DFT results

formula; symmetry; system; functional; isomer shift (IS) at the Sn site relative to CaSnO₃ or SnO₂ [mm/s]; QS(Sn) [mm/s]; V_zz(Sn) [×10²¹ V/m²]; (V_xx − V_yy)/V_zz at the Sn site
Sn₂InMg; P4/mmm, No. 123; 119Sn Mössbauer effect; r2SCAN; 2.71; -0.66; 7.77; 0.44
Bi₂SnLa₄; I4̄2d, No. 122; 119Sn Mössbauer effect; r2SCAN+rVV10; 1.89; -0.39; 4.71; 0.00
SnZnF₄; C2/c, No. 15; 119Sn Mössbauer effect; r2SCAN; 4.39; -0.59; 6.72; 0.61
Sn₄Ir₄Sr₃; I4̄3m, No. 217; 119Sn Mössbauer effect; r2SCAN; 1.67; 1.56; -18.8; 0.00